Simulation summary

formula & space group & theory & lattice parameter a [Å] & c-axis lattice parameter [Å] & expt. \\
\hline
Pt-Hg compound PtHg$_2$ & #123 & PBE0 & 4.755 & 2.960 & a = 4.68, c = 2.91 Å \\
Ni3Ti-type HfPd$_3$ & - & DFT-LDA & 5.537 & 9.083 & a = 5.606, c = 9.211 Å (TiNi3 type) \\